Computed values

(11-20) Hf2PdP2 surface (space group P6_3/mmc), 7.8 Å thin film; rev-vdW-DF2; density of states within about 0.2 eV of the Fermi energy 0.389 states/eV per atom